Computed values

DFT-r2SCAN predicts that polar orthorhombic (Pca21) ZrO2 with Ce on 18.8% of the cation sites (stress-free, one quasi-random Zr26Ce6O64 cell, single domain, axis 1 the long one and 3 along the polarization as counted from fluorite) (remark: not checked against measurements) has an elastic stiffness constant C44 of 75 GPa, an elastic stiffness constant C55 of 65 GPa and an elastic stiffness constant C66 of 95 GPa.

DFT-r2SCAN predicts that polar o-ZrO2 co-doped on the cation sublattice with Y (3.12%) and V (3.12%) (stress-free, one quasi-random Zr30YVO64 cell, single domain, axis 1 the long one and 3 along the polarization as counted from fluorite) (remark: not checked against measurements) has an elastic stiffness constant C44 of 79 GPa, an elastic stiffness constant C55 of 67 GPa and an elastic stiffness constant C66 of 104 GPa.